DFT results

Q: What does r2SCAN+rVV10 give for the band of the antisymmetric N-H stretch of weakly hydrogen-bonded NH2 bonded to Si (one mode per cell) at the reacting site after the step N-H* + SiMe3Cl → N-SiMe2Cl* + CH4 on (0001) surface of β-Si$_{3}$N$_{4}$ bearing 6.0 NH$_{2}$ and 6.0 NH per square nanometer (A$_{cell}$ = 1.5 nm²) (remark: not checked against measurements; the product may have lower forms)?
A: The infrared intensity (per cell, field normal to the surface) is 15 km/mol.

Task: estimate the r2SCAN+rVV10 result for a Pca2_1 HfO$_{2}$ (100) slab in vacuum (8 cation layers) (polar axis along c, 2 H$_{2}$O adsorbed on each surface per 25 Å² cell) (remark: not checked against measurements).
Answer: energy relative to the bulk monoclinic (P21/c) phase and free H2O at 0 K 34.9 meV per cation and energy of the crystal that it was cut from relative to the bulk monoclinic (P21/c) phase 44.8 meV per cation

Q: What does harmonic transition-state theory on RPBE//rev-vdW-DF2 give for the reaction AlH2(CH3)* → AlH(CH3)* + H* on Al-terminated θ-CuAl2(001)?
A: The log10 of the forward rate constant in s⁻¹ (200 °C) is 10.0, the log10 of the forward rate constant in s⁻¹ (300 °C) is 10.6, the log10 of the forward rate constant in s⁻¹ (400 °C) is 11.0, the log10 of the backward rate constant in s⁻¹ (300 °C, per site at unit coverages) is 11.6 and the log10 of the reaction probability per collision from the gas (300 °C) is 0.0.

Q: What does harmonic transition-state theory on optB88-vdW//rev-vdW-DF2 give for CH$_{3}$N(CH$_{2}$)NH$_{2}$* → CH$_{2}$N(CH$_{2}$)NH$_{2}$* + H* on Ir(111) (remark: the same calculation in rev-vdW-DF2 missed its lab check on barriers)?
A: The log10 of the forward rate constant in s⁻¹ (200 °C) is 5.9, the log10 of the forward rate constant in s⁻¹ (300 °C) is 7.2, the log10 of the forward rate constant in s⁻¹ (400 °C) is 8.1 and the log10 of the backward rate constant in s⁻¹ (300 °C, per site at unit coverages) is 4.5.

Task: estimate the r2SCAN with semicore states result for a Ga atom (bonded to 4 O at 1.81 to 1.93 Å) in amorphous InGaZnO4 of low density (5.53 g/cm³) (defect-free, quenched sample 7) (remark: such values missed their lab check; a learned potential made the glass).
Answer: quadrupole coupling C_Q of ⁷¹Ga 20.9 MHz

Q: What does rev-vdW-DF2 give for CH$_{3}$I* on Ru(0001)?
A: The zero-point energy change on adsorption is 0 eV, the net Bader charge on the adsorbate is 0.14 e, the work function change on adsorption (one adsorbate per 1.02 nm²) is -0.95 eV and the highest harmonic wavenumber of the adsorbate is 3105 cm-1.

Q: What does r2SCAN+rVV10 give for the reaction O-H* + RuO4 → O-RuO3(OH)* on amorphous SiO$_{2}$ with 4.1 OH/nm² (slab cell with a surface area of 1.45 nm²) (remark: one patch of a glass that a learned potential made; the slab has a lower form)?
A: The H-O distance at the transition state (a bond that the reaction forms) is 1.07 Å, the Ru-O distance at the transition state (a bond that the reaction forms) is 2.22 Å, the O-H distance at the transition state (a bond that the reaction breaks) is 1.39 Å, the lower bound on the transition state's imaginary frequency is 306 cm-1 and the zero-point correction to the transition-state energy (relative to the separated reactants) is -0.10 eV.

Q: What does r2SCAN meta-GGA give for polar o-ZrO$_{2}$ with 6.25% of the cations replaced by Ce ((001) layer under equibiaxial strain of 0%, one Zr$_{30}$Ce$_{2}$O$_{64}$ special quasi-random cell, domain-wall-free switching with interchange of spacer and polar sublayers) (remark: the same calculation in r2SCAN+rVV10 missed its lab check; real films switch at far lower fields)?
A: The intrinsic coercive field from the path's steepest slope (forward) is 8.6 MV/cm and the intrinsic coercive field from the path's steepest slope (backward) is 8.3 MV/cm.

Q: What does r2SCAN ΔSCF on r2SCAN+rVV10 geometries give for an O atom (bonded to S, and to 2 Cu of the surface) of intact adsorbed SO2 on clean (111) surface of copper (surface coverage 1.14 nm⁻²) (remark: not checked against measurements)?
A: The core-level O 1s binding-energy shift (relative to O bonded to S in gaseous SO2, after adding the adsorbate-free surface's work function) is -4.74 eV, the initial-state part of the O 1s shift (relative to O bonded to S in gaseous SO2, after adding the adsorbate-free surface's work function) is -0.54 eV and the final-state (screening) part of the O 1s shift (relative to O bonded to S in gaseous SO2, after adding the adsorbate-free surface's work function) is -4.20 eV.

Q: What does ωB97X-D3(BJ) give for the gas-phase conversion of Al(C$_{2}$H$_{5}$)$_{3}$ to Al(NH$_{2}$NH)(C$_{2}$H$_{5}$)$_{2}$ via protonolysis by N$_{2}$H$_{4}$ with release of C$_{2}$H$_{6}$?
A: The Al-C distance (reacting bond in the first reactant) is 1.96 Å, the Al-C Mayer bond order (reacting bond in the first reactant) is 1.03, the Hirshfeld charge on the Al in the first reactant is 0.57 e, the H-N distance (reacting bond in the second reactant) is 1.02 Å and the H-N Mayer bond order (reacting bond in the second reactant) is 0.99.

Task: estimate the r2SCAN meta-GGA result for B substituting for Si at the coincidence interface of C54 TiSi2(001) with Ta-terminated WC-type TaN(0001) (a single solute atom per 1.38 nm², 7:19 in-plane cell ratio, misoriented by 4.2°, TaN strained -1.2%/-1.8%, shortest axis taken as a and longest as c) (remark: not checked against measurements; an idealized interface, with no sites tried inside the TaN; the host has moments that may be an artifact).
Answer: segregation energy from a substitutional site in bulk TiSi2 (negative if bound) (most stable site) -1.32 eV

Q: What does rev-vdW-DF2 give for the band of the Si-Cl stretch of Cl bonded to Si (one mode per cell) at the reacting site before the step Cl* + H* → HCl(g) (with both atoms from the first of two neighbouring top atoms that aren't dimerised (SiH-Cl and SiH-H); each site atom also has an outer H) on otherwise H-covered Ge(001)-2×1, with its top layer of Si (A$_{cell}$ = 2.6 nm²) (remark: not checked against measurements)?
A: The infrared intensity (per cell, field normal to the surface) is 23 km/mol.

Q: What does r2SCAN-D4/SMD//B3LYP-D4 with 12 explicit outer waters give for the aqueous equilibrium [TeO(OH)5]⁻ + C2H5NO2 ⇌ [TeO(C2H4NO2)(OH)4]⁻ + H2O (ligand, in any protonation state: glycinate) (remark: not checked against measurements, and ωB97M-V/SMD's mean absolute error on binding constants is 1.8 log units)?
A: The log10 of the equilibrium constant at 25 °C is -6.4.

Q: What does PBE0-D3(BJ) give for the gas-phase reaction Sn(CH2SiMe3)Cl3 → SnCl3 + CH2SiMe3?
A: The bond dissociation enthalpy at 298 K is 284.6 kJ/mol and the reaction entropy at 298 K and 1 bar is 200 J/(mol K).

Task: estimate the r2SCAN+rVV10 result for EtSH adsorbed on hydroxylated wurtzite ZnO(10-10), with 3.0 terminal OH, 3.0 bridging OH and 3.0 H2O per nm² (coverage 0.75 per nm², reacted: split into C2H5S (on Zn) and OH2 (with OH from the surface, unbound), 1 S-H bond opened) (remark: not checked against measurements; other products may be lower).
Answer: reactive adsorption energy from the gas (negative if exothermic) -0.94 eV

Q: What does harmonic transition-state theory on optB88-vdW//rev-vdW-DF2 give for the reaction CH* → C* + H* on Si-terminated C54-TiSi2(111) (remark: the same calculation in rev-vdW-DF2 missed its lab check on barriers; the surface itself rearranges)?
A: The log10 of the backward rate constant in s⁻¹ (300 °C, per site at unit coverages) is 4.8.

Task: estimate the optB88-vdW//rev-vdW-DF2 result for adsorbed AlClI on Al-terminated Al$_{3}$Ta(110) (remark: the same calculation in rev-vdW-DF2 missed its lab check).
Answer: formation energy (against Al(s), HCl(g), HI(g) and H2(g)) -3.43 eV

Q: What does transition-state theory on r2SCAN+rVV10 give for the etch step (*Si)2(*SiH)SiH + HF(g) → (*Si)2SiHF + *SiH2 (HF breaking the Si-Si dimer bond) on Si(100)-(2×1) surface with every surface dimer terminated by one H per atom (A = 1.18 nm² per surface cell) (remark: this method missed its lab check on barriers)?
A: The log10 of the rate of crossing the barrier in s⁻¹ (from the gas at 1 Torr, per free site, 25 °C) is -18.4, the log10 of the rate of crossing the barrier in s⁻¹ (from the gas at 1 Torr, per free site, 250 °C) is -9.0, the log10 of the rate of crossing the barrier in s⁻¹ (from the gas at 1 Torr, per free site, 600 °C) is -3.9, the log10 of the rate constant of crossing the barrier in s⁻¹ (from the adsorbed state, 25 °C) is -12.7 and the log10 of the rate constant of crossing the barrier in s⁻¹ (from the adsorbed state, 250 °C) is -2.0.

Task: estimate the LAK ΔSCF on r2SCAN geometries result for an O atom (neighbours Zn at 1.98 Å (which has 4 O), Zn at 1.98 Å (4 O), Zn at 2.04 Å (4 O), In at 2.09 Å (5 O); 3.14 Å from the defect) at an O vacancy holding one H (charge +1; as H on metal; the missing O was bonded to 1 In, 1 Ga and 1 Zn; nearest metals Zn at 1.8 Å, Ga at 2.0 Å, In at 2.7 Å, Zn at 3.3 Å and Zn at 3.4 Å) in amorphous In-Ga-Zn-O (In:Ga:Zn = 5:1:6) (remark: not checked against measurements; a learned potential made the glass; without the cell's charged background, about 0.2 eV higher per unit of positive charge).
Answer: core-level O 1s binding-energy shift (relative to its element's mean in the defect-free film) -0.01 eV

Task: estimate the B2GP-PLYP-D3(BJ)//ωB97X-D3(BJ) result for the gas-phase dissociative electron attachment e⁻ + GaH2(NHtBu) → GaH(NHtBu) + H⁻ (remark: not checked against measurements).
Answer: thermochemical threshold energy at 0 K 2.88 eV

Task: estimate the r2SCAN meta-GGA result for B2 Co2 Y1 (I4/mmm) (remark: not checked against measurements).
Answer: share of the Fermi surface area (closed hole pockets) 90 % and share of the Fermi surface area (closed electron pockets) 10 %

Task: estimate the transition-state theory on rev-vdW-DF2//r2SCAN+rVV10 result for the reaction SiH4(g) → SiH3* + H* (dissociative adsorption) at the two atoms of one dimer (bare Ge and bare Ge) on clean Si(001)-(2×1) (lateral cell area of 2.36 nm²) (remark: r2SCAN+rVV10 missed its lab check on barriers).
Answer: log10 of the rate constant of crossing the barrier in s⁻¹ (from the adsorbed state, 800 °C) 9.4

Task: estimate the rev-vdW-DF2 result for the reaction CH3C(O)2CHC(CH3)O* → acac* + O* on Mo(110) (acac: acetylacetonate) (remark: this method missed its lab check).
Answer: activation barrier from the adsorbed reactant 0.04 eV

Q: What does HSE06 on r2SCAN geometries give for an O atom (bonded to 2 In and 1 Ga; to 3 In and 1 Ga without the defect; 2.53 Å from the defect) at an O vacancy (charge +2; the missing O was bonded to 3 In and 1 Ga; nearest metals Ga at 2.2 Å, In at 2.3 Å, In at 2.4 Å, In at 2.5 Å and Zn at 3.2 Å) in amorphous In-Ga-Zn-O (In:Ga:Zn = 3:1:2) (remark: such values missed their lab check; a learned potential made the glass)?
A: The quadrupole coupling C_Q of ¹⁷O is 5.02 MHz.